First-principles data

Task: estimate the r2SCAN result for monoclinic YBa5O6 (C2/m).
Answer: absorption cross section per unit volume of a small sphere in water from 400 to 700 nm 1.4 μm²/μm³ and absorption cross section per unit volume of a small sphere in water from 700 to 1350 nm 26 μm²/μm³

Task: estimate the r2SCAN+rVV10 result for monoclinic Pt2La6Se3S (C2/m).
Answer: R(450 nm) 21 %, R(550 nm) 17 %, R(633 nm) 22 % and R(650 nm) 25 %

Q: What does r2SCAN+rVV10 give for RbSrBr3 (R-3)?
A: The principal component of the electric field gradient at the rubidium site is 0.93 ×10²¹ V/m², the rubidium electric field gradient (EFG) asymmetry parameter is 0.00, the absolute value of the nuclear quadrupole coupling constant of rubidium is 2.99 MHz, the position of the highest-frequency peak in the rubidium NQR spectrum is 1.49 MHz, the principal component of the electric field gradient at the strontium site is 0.00 ×10²¹ V/m² and the principal component of the electric field gradient at the bromine site is -3.20 ×10²¹ V/m².

Task: estimate the r2SCAN+rVV10 result for orthorhombic AlAg2SrSe4 (I222).
Answer: wavelength of the reflectance dip 640 nm and R_min at the reflectivity dip 16 %

Q: What does r2SCAN give for orthorhombic Al3CuY (Pnma)?
A: The R(450 nm) is 60 %, the R(550 nm) is 60 %, the R(633 nm) is 60 % and the R(650 nm) is 60 %.

Task: estimate the r2SCAN result for Ba2Pd3As3 (Immm).
Answer: number of electrons in occupied 4p states per As atom 3.9 and occupied As 4p band center relative to the Fermi level -3.10 eV

Task: estimate the r2SCAN result for rhombohedral Cu5Rh3 (R-3m).
Answer: ε_1 at 633 nm -16 and optical dielectric constant (imaginary part, 633 nm) 22

Q: What does r2SCAN give for Ta5Nb6Rh (Cmmm)?
A: The ε_1 at 633 nm is -8.8 and the optical dielectric constant (imaginary part, 633 nm) is 25.

Task: estimate the r2SCAN result for Y3ZrO6 (R-3).
Answer: electron eff. mass (ab plane) 2.1 m₀ and electron mass parallel to the c-axis 1.8 m₀

Q: What does r2SCAN give for tetragonal AlZnCa2 (P4/mmm)?
A: The principal component of the electric field gradient at the calcium site is -0.22 ×10²¹ V/m², the calcium electric field gradient (EFG) asymmetry parameter is 0.00, the absolute value of the nuclear quadrupole coupling constant of calcium is 0.221 MHz, the position of the highest-frequency peak in the calcium NQR spectrum is 0.047 MHz, the principal component of the electric field gradient at the zinc site is 1.24 ×10²¹ V/m² and the zinc electric field gradient (EFG) asymmetry parameter is 0.00.

Q: What does HSE06 give for Ca3N2 (P-3m1)?
A: The calculated E_g^dir is 2.95 eV and the calculated fundamental gap including spin–orbit effects is 2.82 eV.
Experimentally, Ca3N2 (α, anti-bixbyite, Ia-3) has a band gap of 1.55 eV.

Q: What does r2SCAN shifted to the HSE06 gap give for orthorhombic MgSe2 (Pnnm)?
A: The static refractive index n(0) is 2.49, the electronic dielectric constant is 6.21, the real refractive index (589 nm) is 2.72, the long-wavelength birefringence is 0.477, the birefringence Δn at 589 nm is 0.572 and the threshold energy for direct absorption of 1 per micrometer is 2.37 eV.

Task: estimate the r2SCAN+rVV10 result for tetragonal CdCuAgGeSe4 (I-4).
Answer: effective mass of electrons 0.05 m₀

Q: What does r2SCAN give for monoclinic Sn2In2Au3 (C2/m)?
A: The second-order elastic constant C46 is -7.2 GPa.

Task: estimate the HSE06 result for SrBiCuTe3 (P21/m).
Answer: calculated E_g^dir 1.30 eV, calculated fundamental gap including spin–orbit effects 0.49 eV and calculated smallest direct gap including spin–orbit coupling (SOC) 0.52 eV

Q: What does r2SCAN+U shifted to the HSE06 gap give for tetragonal Mn2Ca3Si3O12 (I41/a)?
A: The static refractive index n(0) is 1.85, the electronic dielectric constant is 3.40, the real refractive index (589 nm) is 1.89, the long-wavelength birefringence is 0.010, the birefringence Δn at 589 nm is 0.013 and the Abbe no. is 21.